Relaxed structures from a DFT study of these cases:
- a 2-atom Mg cluster on bare monoclinic HfO2(-111)
- a single Mg adatom on bare monoclinic HfO2(-111)
- a 3-atom Mg cluster on bare monoclinic HfO2(-111)
- a 4-atom Mg cluster on bare monoclinic HfO2(-111)
- a 5-atom Mg cluster on bare monoclinic HfO2(-111)
- a 6-atom Mg cluster on bare monoclinic HfO2(-111)

They can include metastable forms and reference structures, such as a clean host or a free molecule. Learned potentials proposed many of the starting structures, and made any amorphous part.

A slab (Hf36Mg6O72), relaxed in r2SCAN+rVV10 with the first 36 atoms held:
114
Lattice="11.8704 0 0 -4.9449 11.0328 0 0 0 27.3" pbc="T T F"
O 7.924 3.174 2
O 2.319 6.852 2
O -3.286 10.529 2
O 10.59 0.416 2.448
O 4.985 4.093 2.448
O -0.62 7.771 2.448
O 4.385 0.5 2.553
O -1.22 4.177 2.553
O 5.045 7.855 2.553
O 8.164 0.628 2.949
Hf 9.442 2.306 2.904
O 2.559 4.306 2.949
Hf 3.837 5.984 2.904
O -3.046 7.983 2.949
Hf -1.768 9.662 2.904
O 1.771 1.988 3.136
O 8.036 5.665 3.136
O 2.431 9.343 3.136
Hf 3.79 2.556 3.16
Hf -1.815 6.234 3.16
Hf 4.451 9.911 3.16
Hf 6.25 0.095 3.445
Hf 0.579 0.316 3.425
Hf 0.645 3.772 3.445
Hf 6.844 3.994 3.425
Hf 6.91 7.45 3.445
Hf 1.239 7.671 3.425
O 5.826 2.098 3.943
O 0.221 5.776 3.943
O 6.486 9.454 3.943
O -0.571 2.208 4.154
O 5.695 5.886 4.154
O 0.09 9.564 4.154
O 8.513 3.06 4.492
O 2.908 6.738 4.492
O -2.697 10.416 4.492
O 3.736 2.893 5.118
O -1.875 6.559 5.132
O 4.396 10.255 5.138
O 6.641 0.174 5.51
O 1.025 3.856 5.498
O 7.299 7.534 5.499
O 0.227 0.261 5.738
O 6.491 3.946 5.731
O 0.889 7.624 5.733
Hf -0.122 5.696 6.027
Hf 6.138 9.387 6.032
Hf 5.495 2.025 6.054
O 4.221 0.415 6.208
O -1.389 4.106 6.237
O 4.878 7.783 6.19
Hf -0.291 2.245 6.288
Hf 5.978 5.916 6.271
Hf 0.376 9.6 6.292
Hf 8.526 3.51 6.506
Hf 2.935 7.222 6.481
Hf -2.665 10.883 6.486
O 9.639 1.672 6.561
O 4.044 5.358 6.587
O -1.58 9.023 6.561
Hf 2.788 3.749 6.726
Hf -2.84 7.436 6.735
Hf 8.367 0.103 6.771
O 1.766 1.832 7.029
O 2.436 9.199 7.045
O 8.025 5.502 7.054
O 7.231 1.938 7.292
O 1.615 5.607 7.262
O -3.99 9.277 7.29
O 4.47 2.849 7.605
O -1.083 6.585 7.635
O 5.179 10.226 7.655
O -0.286 2.621 8.309
O 6.042 6.439 8.288
O 0.38 9.976 8.317
O 3.215 7.253 8.596
O -2.379 10.939 8.63
O 8.856 3.62 8.667
O 2.399 3.678 8.82
O -3.182 7.339 8.829
O 8.034 0.014 8.861
Hf 1.393 1.74 9.244
Hf 7.697 5.422 9.28
Hf 1.971 5.686 9.3
Hf 2.108 9.123 9.288
Hf -3.604 9.34 9.339
O 6.387 3.825 9.431
Hf 7.599 2.032 9.474
Hf 4.395 3.256 9.637
Hf -1.115 6.958 9.594
Hf 5.144 10.535 9.63
O 0.24 0.074 9.675
O 0.898 7.471 9.678
O 5.64 1.434 9.762
O 0.046 5.153 9.79
Hf 5.045 7.132 9.85
Hf -1.24 3.503 9.925
O 6.396 8.757 9.889
Hf -0.579 10.823 9.916
O 9.654 1.504 10.131
O 3.832 5.329 10.169
O -1.723 8.944 10.21
O 3.943 8.977 10.301
O 3.188 1.695 10.367
O -2.341 5.51 10.448
O 0.446 2.638 10.772
O 6.493 6.077 10.834
O 1.102 9.975 10.79
Mg 6.162 4.273 11.853
Mg 6.338 0.382 12.126
Mg 9.044 1.847 12.17
Mg 9.113 4.793 12.341
Mg 3.745 1.866 12.397
Mg 0.227 2.389 12.682

A slab (Hf36Mg6O72), relaxed in r2SCAN+rVV10 with the first 36 atoms held:
114
Lattice="11.8704 0 0 -4.9449 11.0328 0 0 0 27.3" pbc="T T F"
O 7.924 3.174 2
O 2.319 6.852 2
O -3.286 10.529 2
O 10.59 0.416 2.448
O 4.985 4.093 2.448
O -0.62 7.771 2.448
O 4.385 0.5 2.553
O -1.22 4.177 2.553
O 5.045 7.855 2.553
O 8.164 0.628 2.949
Hf 9.442 2.306 2.904
O 2.559 4.306 2.949
Hf 3.837 5.984 2.904
O -3.046 7.983 2.949
Hf -1.768 9.662 2.904
O 1.771 1.988 3.136
O 8.036 5.665 3.136
O 2.431 9.343 3.136
Hf 3.79 2.556 3.16
Hf -1.815 6.234 3.16
Hf 4.451 9.911 3.16
Hf 6.25 0.095 3.445
Hf 0.579 0.316 3.425
Hf 0.645 3.772 3.445
Hf 6.844 3.994 3.425
Hf 6.91 7.45 3.445
Hf 1.239 7.671 3.425
O 5.826 2.098 3.943
O 0.221 5.776 3.943
O 6.486 9.454 3.943
O -0.571 2.208 4.154
O 5.695 5.886 4.154
O 0.09 9.564 4.154
O 8.513 3.06 4.492
O 2.908 6.738 4.492
O -2.697 10.416 4.492
O 3.727 2.88 5.121
O -1.873 6.556 5.133
O 4.391 10.253 5.141
O 6.64 0.159 5.507
O 1.027 3.857 5.497
O 7.297 7.538 5.503
O 0.229 0.266 5.735
O 6.492 3.944 5.729
O 0.891 7.617 5.728
Hf -0.124 5.693 6.03
Hf 6.131 9.395 6.039
Hf 5.502 2.021 6.05
O 4.227 0.416 6.242
O -1.392 4.105 6.242
O 4.877 7.781 6.196
Hf -0.29 2.252 6.3
Hf 5.978 5.92 6.271
Hf 0.376 9.592 6.279
Hf 8.523 3.495 6.505
Hf 2.938 7.207 6.48
O -1.587 9.031 6.542
Hf -2.672 10.886 6.487
O 9.648 1.669 6.561
O 4.037 5.36 6.568
Hf 2.78 3.748 6.727
Hf -2.838 7.445 6.729
Hf 8.37 0.1 6.786
O 1.76 1.834 7.045
O 8.032 5.502 7.047
O 2.429 9.186 7.056
O 7.234 1.921 7.272
O 1.613 5.595 7.279
O -3.994 9.297 7.291
O 4.494 2.904 7.588
O -1.07 6.601 7.629
O 5.173 10.23 7.666
O -0.262 2.678 8.321
O 6.028 6.407 8.291
O 0.345 9.883 8.32
O 3.229 7.237 8.602
O -2.388 10.95 8.643
O 8.81 3.588 8.661
O 2.419 3.655 8.84
O -3.19 7.357 8.808
O 3.045 11.001 8.872
Hf 1.368 1.763 9.29
Hf 7.732 5.424 9.253
Hf 1.984 5.667 9.324
Hf 2.117 9.08 9.277
Hf -3.613 9.341 9.344
Hf 7.6 1.996 9.507
O 6.411 3.807 9.542
O 5.576 1.393 9.585
Hf 4.415 3.215 9.607
Hf -1.113 6.935 9.592
O 0.237 0.078 9.731
O 0.915 7.446 9.709
Hf 5.117 10.535 9.66
O 0.086 5.133 9.828
Hf -1.296 3.536 9.921
Hf 5.059 7.111 9.866
O 6.386 8.746 9.872
Hf -0.572 10.784 9.86
O 9.658 1.51 9.955
O 3.856 5.303 10.194
O -1.743 8.934 10.219
O -2.321 5.452 10.263
O 3.925 8.951 10.327
O 3.192 1.692 10.443
O 0.365 2.599 10.83
O 6.54 6.075 10.838
O 1.073 9.962 10.796
Mg 6.314 4.284 11.769
Mg 6.551 0.196 12.178
Mg -0.415 1.574 12.287
Mg 4.051 1.896 12.347
Mg 8.693 2.317 12.429
Mg 6.323 2.425 14.254

A slab (Hf36Mg6O72), relaxed in r2SCAN+rVV10 with the first 36 atoms held:
114
Lattice="11.8704 0 0 -4.9449 11.0328 0 0 0 27.3" pbc="T T F"
O 7.924 3.174 2
O 2.319 6.852 2
O -3.286 10.529 2
O 10.59 0.416 2.448
O 4.985 4.093 2.448
O -0.62 7.771 2.448
O 4.385 0.5 2.553
O -1.22 4.177 2.553
O 5.045 7.855 2.553
O 8.164 0.628 2.949
Hf 9.442 2.306 2.904
O 2.559 4.306 2.949
Hf 3.837 5.984 2.904
O -3.046 7.983 2.949
Hf -1.768 9.662 2.904
O 1.771 1.988 3.136
O 8.036 5.665 3.136
O 2.431 9.343 3.136
Hf 3.79 2.556 3.16
Hf -1.815 6.234 3.16
Hf 4.451 9.911 3.16
Hf 6.25 0.095 3.445
Hf 0.579 0.316 3.425
Hf 0.645 3.772 3.445
Hf 6.844 3.994 3.425
Hf 6.91 7.45 3.445
Hf 1.239 7.671 3.425
O 5.826 2.098 3.943
O 0.221 5.776 3.943
O 6.486 9.454 3.943
O -0.571 2.208 4.154
O 5.695 5.886 4.154
O 0.09 9.564 4.154
O 8.513 3.06 4.492
O 2.908 6.738 4.492
O -2.697 10.416 4.492
O 3.743 2.896 5.123
O -1.879 6.576 5.135
O 4.396 10.268 5.127
O 6.641 0.178 5.499
O 1.031 3.859 5.498
O 7.299 7.513 5.501
O 0.225 0.272 5.744
O 6.503 3.95 5.732
O 0.885 7.623 5.726
Hf 5.503 2.014 6.035
Hf -0.135 5.708 6.026
Hf 6.151 9.388 6.053
O 4.213 0.429 6.202
O -1.394 4.109 6.202
O 4.88 7.775 6.183
Hf -0.28 2.253 6.301
Hf 5.987 5.917 6.271
Hf 0.365 9.611 6.261
Hf 8.535 3.524 6.508
Hf 2.94 7.209 6.458
Hf -2.686 10.862 6.504
O 9.66 1.682 6.6
O 4.036 5.356 6.567
O -1.562 9.025 6.564
Hf 2.775 3.761 6.717
Hf 8.394 0.101 6.759
Hf -2.853 7.461 6.764
O 1.786 1.828 7.044
O 2.418 9.193 7.02
O 8.03 5.512 7.091
O 7.236 1.935 7.273
O 1.615 5.608 7.265
O -3.984 9.275 7.266
O 4.518 2.897 7.613
O -1.096 6.564 7.639
O 5.126 10.178 7.642
O -0.209 2.775 8.3
O 5.999 6.372 8.298
O 0.415 10.083 8.285
O 3.238 7.27 8.58
O 8.85 3.596 8.671
O -2.329 10.927 8.652
O 2.45 3.693 8.808
O 8.042 0.009 8.86
O -3.194 7.388 8.864
Hf 1.468 1.749 9.25
Hf 2.084 9.095 9.172
Hf 7.716 5.441 9.313
Hf 2.003 5.671 9.307
O 0.208 0.117 9.398
Hf 7.634 2.02 9.427
Hf -3.538 9.376 9.483
Hf 4.485 3.235 9.572
O 6.471 3.83 9.569
Hf -1.113 6.934 9.594
O 0.914 7.473 9.579
O 5.691 1.476 9.741
Hf 5.17 10.592 9.655
Hf 5.007 7.138 9.817
Hf -1.189 3.543 9.915
O 0.137 5.164 9.911
O 6.31 8.777 9.854
Hf -0.514 10.857 9.884
O 9.681 1.569 10.041
O -1.514 8.92 10.064
O 3.864 5.318 10.213
O 3.304 1.718 10.281
O -2.319 5.412 10.301
O 3.79 9.005 10.4
O 0.457 2.597 10.785
O 6.599 6.322 10.833
O 1.136 9.982 10.796
Mg 2.753 10.204 11.886
Mg 7.112 7.828 11.982
Mg 9.108 1.774 12.179
Mg 0.152 1.722 12.478
Mg -3.312 10.212 12.671
Mg 5.608 10.222 13.229

A slab (Hf36Mg6O72), relaxed in r2SCAN+rVV10 with the first 36 atoms held:
114
Lattice="11.8704 0 0 -4.9449 11.0328 0 0 0 27.3" pbc="T T F"
O 7.924 3.174 2
O 2.319 6.852 2
O -3.286 10.529 2
O 10.59 0.416 2.448
O 4.985 4.093 2.448
O -0.62 7.771 2.448
O 4.385 0.5 2.553
O -1.22 4.177 2.553
O 5.045 7.855 2.553
O 8.164 0.628 2.949
Hf 9.442 2.306 2.904
O 2.559 4.306 2.949
Hf 3.837 5.984 2.904
O -3.046 7.983 2.949
Hf -1.768 9.662 2.904
O 1.771 1.988 3.136
O 8.036 5.665 3.136
O 2.431 9.343 3.136
Hf 3.79 2.556 3.16
Hf -1.815 6.234 3.16
Hf 4.451 9.911 3.16
Hf 6.25 0.095 3.445
Hf 0.579 0.316 3.425
Hf 0.645 3.772 3.445
Hf 6.844 3.994 3.425
Hf 6.91 7.45 3.445
Hf 1.239 7.671 3.425
O 5.826 2.098 3.943
O 0.221 5.776 3.943
O 6.486 9.454 3.943
O -0.571 2.208 4.154
O 5.695 5.886 4.154
O 0.09 9.564 4.154
O 8.513 3.06 4.492
O 2.908 6.738 4.492
O -2.697 10.416 4.492
O 3.726 2.887 5.136
O -1.874 6.578 5.129
O 4.404 10.248 5.12
O 6.636 0.18 5.496
O 1.035 3.842 5.505
O 7.298 7.532 5.501
O 0.235 0.273 5.734
O 6.49 3.945 5.727
O 0.888 7.621 5.742
Hf 5.474 2.026 6.026
Hf -0.119 5.708 6.047
Hf 6.166 9.371 6.035
O 4.214 0.427 6.21
O -1.386 4.101 6.199
O 4.876 7.781 6.215
Hf -0.28 2.242 6.285
Hf 5.968 5.929 6.276
Hf 0.374 9.604 6.291
Hf 8.543 3.533 6.468
Hf 2.925 7.178 6.496
Hf -2.676 10.873 6.51
O 9.643 1.678 6.566
O 4.03 5.34 6.554
O -1.557 9.032 6.571
Hf 8.382 0.089 6.706
Hf 2.756 3.773 6.761
Hf -2.826 7.459 6.757
O 8.02 5.514 7.026
O 2.453 9.177 7.024
O 1.766 1.828 7.086
O 7.221 1.933 7.267
O 1.608 5.601 7.289
O -3.976 9.289 7.276
O 4.524 2.89 7.64
O -1.113 6.543 7.637
O 5.177 10.256 7.606
O -0.273 2.688 8.314
O 5.958 6.324 8.308
O 0.445 10.07 8.296
O 8.838 3.579 8.594
O 3.244 7.229 8.653
O -2.343 10.922 8.664
O 8.045 0.013 8.791
O -3.204 7.35 8.845
O 2.438 3.694 8.852
Hf 7.648 5.408 9.185
Hf 2.146 9.113 9.212
Hf 1.465 1.745 9.306
Hf 7.613 1.986 9.314
Hf -3.572 9.366 9.443
O 0.216 0.139 9.537
Hf 2.02 5.673 9.461
Hf 4.493 3.207 9.605
O 6.511 3.763 9.638
Hf -1.174 6.858 9.648
O 0.872 7.466 9.645
Hf 5.154 10.61 9.561
O 0.035 5.091 9.827
O 6.354 8.834 9.784
O 5.745 1.434 9.888
Hf -1.249 3.443 9.873
Hf 5.059 7.225 9.926
Hf -0.522 10.844 9.93
O -1.527 8.873 10.007
O 9.477 1.612 10.212
O 4.054 5.199 10.194
O 3.961 9.107 10.245
O 3.3 1.695 10.296
O 9.393 5.327 10.374
O 0.376 2.601 10.817
O 6.712 6.296 10.789
O 1.096 9.834 10.797
Mg 0.94 8.098 11.769
Mg 8.199 6.464 12.013
Mg 0.924 3.96 12.124
Mg 3.331 5.726 12.145
Mg -1.993 8.954 12.148
Mg -0.988 6.031 13.091

A slab (Hf36Mg6O72), relaxed in r2SCAN+rVV10 with the first 36 atoms held:
114
Lattice="11.8704 0 0 -4.9449 11.0328 0 0 0 27.3" pbc="T T F"
O 7.924 3.174 2
O 2.319 6.852 2
O -3.286 10.529 2
O 10.59 0.416 2.448
O 4.985 4.093 2.448
O -0.62 7.771 2.448
O 4.385 0.5 2.553
O -1.22 4.177 2.553
O 5.045 7.855 2.553
O 8.164 0.628 2.949
Hf 9.442 2.306 2.904
O 2.559 4.306 2.949
Hf 3.837 5.984 2.904
O -3.046 7.983 2.949
Hf -1.768 9.662 2.904
O 1.771 1.988 3.136
O 8.036 5.665 3.136
O 2.431 9.343 3.136
Hf 3.79 2.556 3.16
Hf -1.815 6.234 3.16
Hf 4.451 9.911 3.16
Hf 6.25 0.095 3.445
Hf 0.579 0.316 3.425
Hf 0.645 3.772 3.445
Hf 6.844 3.994 3.425
Hf 6.91 7.45 3.445
Hf 1.239 7.671 3.425
O 5.826 2.098 3.943
O 0.221 5.776 3.943
O 6.486 9.454 3.943
O -0.571 2.208 4.154
O 5.695 5.886 4.154
O 0.09 9.564 4.154
O 8.513 3.06 4.492
O 2.908 6.738 4.492
O -2.697 10.416 4.492
O 3.734 2.898 5.132
O -1.882 6.573 5.127
O 4.401 10.243 5.125
O 6.635 0.182 5.5
O 1.032 3.838 5.501
O 7.299 7.527 5.5
O 0.234 0.264 5.736
O 6.499 3.948 5.724
O 0.887 7.627 5.736
Hf 5.475 2.029 6.028
Hf -0.118 5.707 6.047
Hf 6.161 9.368 6.038
O 4.213 0.432 6.215
O -1.382 4.096 6.212
O 4.875 7.783 6.218
Hf -0.28 2.236 6.283
Hf 5.976 5.923 6.264
Hf 0.375 9.605 6.296
Hf 8.546 3.534 6.477
Hf 2.917 7.187 6.494
Hf -2.676 10.87 6.505
O 9.635 1.677 6.558
O 4.041 5.348 6.559
O -1.562 9.033 6.578
Hf 8.38 0.086 6.717
Hf 2.756 3.78 6.752
Hf -2.823 7.446 6.76
O 2.442 9.182 7.042
O 1.783 1.827 7.061
O 8.02 5.511 7.065
O 7.221 1.935 7.274
O 1.617 5.601 7.268
O -3.981 9.279 7.29
O 4.525 2.905 7.635
O -1.12 6.543 7.614
O 5.18 10.258 7.617
O -0.272 2.614 8.31
O 6.004 6.377 8.286
O 0.425 10.081 8.3
O 8.842 3.58 8.612
O 3.221 7.231 8.636
O -2.372 10.929 8.672
O 8.048 0.011 8.802
O 2.419 3.691 8.841
O -3.179 7.355 8.87
Hf 1.457 1.742 9.288
Hf 7.617 1.996 9.317
Hf 7.686 5.44 9.258
Hf 2.104 9.113 9.252
Hf -3.591 9.358 9.438
Hf 2.024 5.664 9.454
O 0.216 0.112 9.628
Hf 4.491 3.261 9.593
O 6.516 3.808 9.619
Hf -1.119 6.898 9.638
O 0.871 7.472 9.55
Hf 5.139 10.578 9.579
O 0.038 5.071 9.716
O 6.324 8.804 9.731
Hf 5.026 7.17 9.823
O 5.733 1.499 9.874
Hf -1.249 3.429 9.87
Hf -0.534 10.917 9.909
O 4.005 5.248 10.124
O -1.561 8.927 10.075
O 9.481 1.593 10.213
O 3.299 1.728 10.289
O 3.937 9.046 10.283
O 9.46 5.312 10.365
O 0.437 2.605 10.799
O 6.619 6.335 10.81
O 1.15 10.029 10.765
Mg -1.743 8.777 12.149
Mg 0.668 3.973 12.156
Mg 7.574 7.221 12.251
Mg -1.873 5.514 12.419
Mg 0.931 6.88 12.355
Mg 1.004 9.775 12.681

A slab (Hf36Mg6O72), relaxed in r2SCAN+rVV10 with the first 36 atoms held:
114
Lattice="11.8704 0 0 -4.9449 11.0328 0 0 0 27.3" pbc="T T F"
O 7.924 3.174 2
O 2.319 6.852 2
O -3.286 10.529 2
O 10.59 0.416 2.448
O 4.985 4.093 2.448
O -0.62 7.771 2.448
O 4.385 0.5 2.553
O -1.22 4.177 2.553
O 5.045 7.855 2.553
O 8.164 0.628 2.949
Hf 9.442 2.306 2.904
O 2.559 4.306 2.949
Hf 3.837 5.984 2.904
O -3.046 7.983 2.949
Hf -1.768 9.662 2.904
O 1.771 1.988 3.136
O 8.036 5.665 3.136
O 2.431 9.343 3.136
Hf 3.79 2.556 3.16
Hf -1.815 6.234 3.16
Hf 4.451 9.911 3.16
Hf 6.25 0.095 3.445
Hf 0.579 0.316 3.425
Hf 0.645 3.772 3.445
Hf 6.844 3.994 3.425
Hf 6.91 7.45 3.445
Hf 1.239 7.671 3.425
O 5.826 2.098 3.943
O 0.221 5.776 3.943
O 6.486 9.454 3.943
O -0.571 2.208 4.154
O 5.695 5.886 4.154
O 0.09 9.564 4.154
O 8.513 3.06 4.492
O 2.908 6.738 4.492
O -2.697 10.416 4.492
O 3.728 2.886 5.118
O -1.872 6.553 5.132
O 4.393 10.254 5.137
O 6.635 0.154 5.503
O 1.025 3.86 5.498
O 7.299 7.534 5.501
O 0.229 0.266 5.736
O 6.492 3.949 5.726
O 0.894 7.62 5.729
Hf 5.5 2.023 6.048
Hf -0.12 5.693 6.031
Hf 6.136 9.392 6.033
O 4.227 0.419 6.24
O -1.389 4.105 6.248
O 4.878 7.785 6.19
Hf -0.29 2.249 6.3
Hf 5.979 5.917 6.269
Hf 0.377 9.588 6.281
Hf 8.524 3.493 6.505
Hf 2.939 7.216 6.484
O -1.585 9.029 6.54
Hf -2.67 10.889 6.485
O 9.648 1.664 6.56
O 4.041 5.364 6.573
Hf 2.782 3.756 6.726
Hf -2.835 7.445 6.728
Hf 8.362 0.103 6.77
O 1.763 1.838 7.04
O 8.036 5.494 7.052
O 2.434 9.19 7.062
O 7.232 1.922 7.251
O 1.62 5.603 7.279
O -3.991 9.289 7.286
O 4.492 2.906 7.588
O -1.065 6.603 7.631
O 5.176 10.23 7.658
O -0.286 2.646 8.327
O 6.036 6.425 8.286
O 0.354 9.889 8.32
O 3.236 7.243 8.612
O -2.381 10.942 8.631
O 8.815 3.562 8.671
O 2.426 3.662 8.83
O -3.188 7.355 8.806
O 3.065 11.026 8.86
Hf 7.74 5.42 9.247
Hf 1.372 1.752 9.272
Hf 1.997 5.67 9.327
Hf 2.118 9.096 9.295
Hf -3.606 9.338 9.339
Hf 7.596 1.996 9.506
O 6.408 3.812 9.521
O 5.582 1.4 9.563
Hf 4.419 3.201 9.608
Hf -1.108 6.935 9.593
Hf 5.135 10.547 9.629
O 0.235 0.077 9.678
O 0.924 7.458 9.715
O 0.089 5.143 9.825
Hf -1.268 3.529 9.945
Hf 5.071 7.114 9.864
O 6.395 8.755 9.894
Hf -0.572 10.802 9.852
O 9.631 1.499 10.109
O 3.86 5.303 10.207
O -1.735 8.936 10.213
O -2.317 5.441 10.258
O 3.942 8.982 10.322
O 3.192 1.678 10.416
O 0.434 2.646 10.797
O 6.556 6.074 10.826
O 1.081 10.007 10.798
Mg 6.384 4.273 11.765
Mg 6.459 0.32 12.173
Mg 8.856 2.25 12.364
Mg 3.696 1.828 12.454
Mg 0.115 2.285 12.673
Mg 6.356 2.491 14.156

A slab (Hf36Mg6O72), relaxed in r2SCAN+rVV10 with the first 36 atoms held:
114
Lattice="11.8704 0 0 -4.9449 11.0328 0 0 0 27.3" pbc="T T F"
O 7.924 3.174 2
O 2.319 6.852 2
O -3.286 10.529 2
O 10.59 0.416 2.448
O 4.985 4.093 2.448
O -0.62 7.771 2.448
O 4.385 0.5 2.553
O -1.22 4.177 2.553
O 5.045 7.855 2.553
O 8.164 0.628 2.949
Hf 9.442 2.306 2.904
O 2.559 4.306 2.949
Hf 3.837 5.984 2.904
O -3.046 7.983 2.949
Hf -1.768 9.662 2.904
O 1.771 1.988 3.136
O 8.036 5.665 3.136
O 2.431 9.343 3.136
Hf 3.79 2.556 3.16
Hf -1.815 6.234 3.16
Hf 4.451 9.911 3.16
Hf 6.25 0.095 3.445
Hf 0.579 0.316 3.425
Hf 0.645 3.772 3.445
Hf 6.844 3.994 3.425
Hf 6.91 7.45 3.445
Hf 1.239 7.671 3.425
O 5.826 2.098 3.943
O 0.221 5.776 3.943
O 6.486 9.454 3.943
O -0.571 2.208 4.154
O 5.695 5.886 4.154
O 0.09 9.564 4.154
O 8.513 3.06 4.492
O 2.908 6.738 4.492
O -2.697 10.416 4.492
O 3.744 2.901 5.121
O -1.878 6.579 5.134
O 4.399 10.274 5.128
O 6.643 0.177 5.498
O 1.032 3.859 5.497
O 7.301 7.515 5.502
O 0.228 0.273 5.745
O 6.503 3.954 5.729
O 0.886 7.625 5.724
Hf 5.506 2.014 6.034
Hf -0.135 5.707 6.025
Hf 6.151 9.388 6.056
O 4.213 0.43 6.192
O -1.394 4.109 6.196
O 4.877 7.777 6.169
Hf -0.279 2.255 6.3
Hf 5.986 5.918 6.268
Hf 0.365 9.612 6.261
Hf 8.534 3.525 6.509
Hf 2.941 7.213 6.457
Hf -2.684 10.866 6.503
O 9.665 1.681 6.607
O 4.04 5.357 6.576
O -1.56 9.025 6.572
Hf 2.776 3.762 6.714
Hf 8.393 0.104 6.758
Hf -2.853 7.462 6.762
O 1.785 1.829 7.047
O 2.418 9.195 7.02
O 8.03 5.512 7.093
O 7.238 1.938 7.262
O 1.617 5.61 7.263
O -3.982 9.278 7.27
O 4.514 2.89 7.61
O -1.096 6.561 7.637
O 5.126 10.164 7.649
O -0.203 2.791 8.298
O 6.01 6.405 8.289
O 0.423 10.102 8.283
O 3.245 7.271 8.574
O 8.856 3.595 8.669
O -2.32 10.932 8.651
O 2.453 3.697 8.807
O 8.049 0.021 8.859
O -3.188 7.393 8.864
Hf 2.091 9.104 9.171
Hf 1.475 1.755 9.258
Hf 7.722 5.449 9.315
Hf 2.007 5.675 9.302
O 0.214 0.122 9.397
Hf 7.641 2.025 9.435
O 6.47 3.842 9.541
Hf -3.516 9.381 9.476
Hf 4.49 3.243 9.567
Hf -1.104 6.938 9.591
O 0.918 7.48 9.562
Hf 5.182 10.605 9.661
O 5.699 1.487 9.759
Hf 5.007 7.14 9.809
Hf -1.183 3.55 9.907
O 0.146 5.173 9.922
O 6.327 8.783 9.909
Hf -0.505 10.865 9.886
O 9.692 1.576 10.046
O -1.503 8.922 10.062
O 3.871 5.322 10.205
O 3.311 1.725 10.277
O -2.311 5.415 10.295
O 3.793 9.002 10.395
O 0.458 2.604 10.785
O 6.598 6.321 10.828
O 1.147 9.984 10.796
Mg 7.076 7.897 11.911
Mg 2.775 10.167 11.897
Mg 9.107 1.775 12.166
Mg 0.152 1.743 12.49
Mg -3.319 10.24 12.656
Mg 5.575 10.255 13.258

A slab (Hf36Mg6O72), relaxed in PBEsol with the first 36 atoms held:
114
Lattice="11.8704 0 0 -4.9449 11.0328 0 0 0 27.3" pbc="T T F"
O 7.924 3.174 2
O 2.319 6.852 2
O -3.286 10.529 2
O 10.59 0.416 2.448
O 4.985 4.093 2.448
O -0.62 7.771 2.448
O 4.385 0.5 2.553
O -1.22 4.177 2.553
O 5.045 7.855 2.553
O 8.164 0.628 2.949
Hf 9.442 2.306 2.904
O 2.559 4.306 2.949
Hf 3.837 5.984 2.904
O -3.046 7.983 2.949
Hf -1.768 9.662 2.904
O 1.771 1.988 3.136
O 8.036 5.665 3.136
O 2.431 9.343 3.136
Hf 3.79 2.556 3.16
Hf -1.815 6.234 3.16
Hf 4.451 9.911 3.16
Hf 6.25 0.095 3.445
Hf 0.579 0.316 3.425
Hf 0.645 3.772 3.445
Hf 6.844 3.994 3.425
Hf 6.91 7.45 3.445
Hf 1.239 7.671 3.425
O 5.826 2.098 3.943
O 0.221 5.776 3.943
O 6.486 9.454 3.943
O -0.571 2.208 4.154
O 5.695 5.886 4.154
O 0.09 9.564 4.154
O 8.513 3.06 4.492
O 2.908 6.738 4.492
O -2.697 10.416 4.492
O 3.732 2.894 5.13
O -1.885 6.566 5.128
O 4.402 10.24 5.126
O 6.633 0.181 5.499
O 1.028 3.841 5.499
O 7.299 7.532 5.501
O 0.234 0.261 5.734
O 6.498 3.945 5.72
O 0.888 7.625 5.733
Hf 5.472 2.023 6.021
Hf -0.122 5.702 6.041
Hf 6.158 9.363 6.031
O 4.212 0.428 6.216
O -1.386 4.091 6.214
O 4.87 7.78 6.206
Hf -0.278 2.237 6.281
Hf 5.977 5.926 6.261
Hf 0.376 9.606 6.296
Hf 8.539 3.527 6.477
Hf 2.912 7.187 6.492
Hf -2.681 10.869 6.503
O 9.636 1.672 6.559
O 4.042 5.35 6.563
O -1.567 9.034 6.568
Hf 8.378 0.083 6.723
Hf 2.756 3.78 6.75
Hf -2.82 7.447 6.767
O 2.434 9.18 7.046
O 1.777 1.829 7.057
O 8.011 5.506 7.062
O 7.22 1.929 7.269
O 1.616 5.599 7.268
O -3.982 9.279 7.298
O 4.521 2.904 7.625
O -1.114 6.548 7.612
O 5.176 10.242 7.618
O -0.272 2.619 8.305
O 6.003 6.406 8.281
O 0.415 10.064 8.303
O 8.834 3.576 8.61
O 3.212 7.232 8.635
O -2.371 10.936 8.668
O 8.04 0.007 8.803
O 2.421 3.687 8.835
O -3.198 7.347 8.864
Hf 7.683 5.435 9.248
Hf 1.452 1.738 9.287
Hf 7.614 1.994 9.311
Hf 2.092 9.109 9.26
Hf 2.032 5.661 9.439
Hf -3.582 9.361 9.423
O 0.21 0.112 9.599
Hf 4.486 3.259 9.581
O 6.506 3.805 9.6
Hf -1.13 6.891 9.641
O 0.882 7.451 9.634
Hf 5.136 10.582 9.575
O 0.044 5.055 9.712
Hf 5.032 7.175 9.825
O 6.342 8.816 9.808
O 5.727 1.503 9.876
Hf -1.251 3.427 9.863
Hf -0.546 10.923 9.907
O -1.557 8.902 10.019
O 3.995 5.254 10.127
O 9.477 1.585 10.203
O 3.298 1.732 10.283
O 9.461 5.31 10.342
O 3.938 9.045 10.266
O 0.423 2.594 10.797
O 6.607 6.309 10.804
O 1.131 10.038 10.766
Mg 0.719 4.049 12.077
Mg -1.729 8.839 12.135
Mg 0.895 6.946 12.285
Mg 7.612 7.155 12.253
Mg -1.838 5.516 12.442
Mg 1.06 9.777 12.704
